DFT results

| Compound | Space group | Case | Method | Remark | Result |
|---|---|---|---|---|---|
| single Co adatom on one layer of pseudomorphic Pt on Ir(111) | - | - | RPBE | the same calculation in r2SCAN+rVV10 missed its lab check on metal adatoms; the added element's arrangement is assumed | adsorption energy from the free atom (negative if bound) -2.896 eV |
| aluminium arsenide (AlAs) | F$\bar{4}$3m, cubic | O_As substitutional defect at a 90° Shockley partial with Al core, Burgers vector 1/6⟨112⟩, line along ⟨110⟩, glide plane (111), core structure: glide set, with the double-period reconstruction, one defect per 16.1 Å of line | dielectric-dependent r2SCAN hybrid on r2SCAN geometries | the same calculation in r2SCAN missed its lab check in Si; includes the potential of a charged line, which depends on the cell | binding energy to the dislocation (positive if they attract, charge +1) 1.52 eV |
| low-density amorphous InGaZnO$_4$ (5.24 g/cm³) | - | Zn atom (neighbours O at 1.88, 1.89 and 1.93 Å; nearest metal Ga at 3.07 Å; 2.64 Å from the defect) at an O vacancy (charge +2; the missing O was bonded to 1 In, 1 Ga and 1 Zn; nearest metals Ga at 2.4 Å, In at 2.5 Å, Zn at 2.6 Å, Ga at 2.8 Å and Zn at 3.3 Å) | LAK ΔSCF on r2SCAN geometries | not checked against measurements; a learned potential made the glass; without the cell's charged background, about 0.2 eV higher per unit of positive charge | core-level Zn 2p binding-energy shift (relative to its element's mean in the defect-free film) 0.87 eV |
| free-standing Hf$_{0.5}$Zr$_{0.5}$O$_2$ slab (parent phase: polar orthorhombic Pca21, orientation: (001), cation layers: 6) | - | c polar axis, Hf and Zr ordered in alternate planes, 1×2 lateral cell, 2 pairs of OH⁻ (positive face) and H⁺ (negative face), 2 Nd at Hf sites plus 1 O vacancy per 53 Å² cell, dopants in the innermost layers | PBEsol on r2SCAN+rVV10 geometries | not checked against measurements; the doped film is only metastable; includes a rearrangement of a face | solution energy (taking up hexagonal Nd2O3 and giving off monoclinic HfO2) -0.069 eV per Nd |
| SiF4 adsorbed on Si(111), with one Cl on each top Si atom | - | coverage 0.87 per nm², intact | rev-vdW-DF2//r2SCAN+rVV10 | not checked against measurements | adsorption energy (negative if bound) -0.14 eV |
| cubic yttrium sesquioxide | Ia$\bar{3}$, cubic | O-site Cl, spin-polarized, total moment 1 μB at charge state 0 and 2 μB at charge state -1 | r2SCAN + one-dimensional multiphonon theory with HSE06 coupling | the carrier changes its orbital on the way; from an extrapolated curve; such values missed their lab check badly, and real capture can be far faster | direct multiphonon capture cross-section at 300 K (electron capture at charge 0) 1.1e-16 cm² |
| bare α-Al2O3(1-102) | - | C atom (bonded to H and 2 C; one of 3 alike) of intact adsorbed pyridine, coverage 0.82 per nm² | HSE06 ΔSCF on r2SCAN+rVV10 geometries | not checked against measurements | core-level C 1s binding-energy shift (relative to C bonded to H and 2 C in gaseous pyridine, a mean over 3 such atoms) 0.36 eV |
| carborundum (SiC) | F$\bar{4}$3m, cubic | interstitial hydrogen at the 90° Shockley partial with an carbon core, Burgers vector 1/6⟨112⟩, line along ⟨110⟩, glide plane (111), core structure: glide set, with the double-period reconstruction, one defect per 12.3 Å of line | r²SCAN | this method missed its lab check in Si | binding energy to the dislocation (positive if they attract, Fermi level at mid-gap, charge 0 at the core and +1 in the bulk) 1.63 eV; binding energy to the dislocation (positive if they attract, charge +1) 1.23 eV; binding energy to the dislocation (positive if they attract, charge -1) 1.66 eV |
| uncoated ZrN(100) substrate | - | ordered monolayer of the thiol C4H10S (R-SH → RS* + ½ H2, R = butyl) | r2SCAN+rVV10 on rev-vdW-DF2 geometries | not checked against measurements; a small difference, which magnifies errors | reaction energy per added molecule (on going from 3.18 to 3.82 per nm², negative if favourable) -2.3 eV; reaction energy per added molecule (on going from 3.82 to 4.77 per nm², negative if favourable) -2.2 eV |
| baddeleyite-type hafnium(IV) oxide | - | Hf-site Ti paired with interstitial Li, spin-polarized, total moment 1 μB at charge state 0 and 2 μB at charge state -1 | r²SCAN | from an extrapolated curve; such values missed their lab check | relaxation energy (charge -1, from the geometry of charge 0) 0.68 eV; Huang Rhys factor (charge -1, from the geometry of charge 0) 13 |
| Ba/Mo co-doped tetragonal HfO$_2$ (P42/nmc) with 3.12% Ba and 3.12% Mo on the cation sites | - | zero stress, one Hf$_{30}$BaMoO$_{64}$ special quasirandom structure (SQS) | r2SCAN+rVV10 | - | effective coordination number of O 3.1; mean bond length of O 2.114 Å |
| gaseous triplet IrH(NH2)2(PF3)3 | - | - | ωB97X-D3(BJ) | a species has a lower, rearranged form; a species is a high-lying triplet, not what would really form | dipole moment 1.56 D |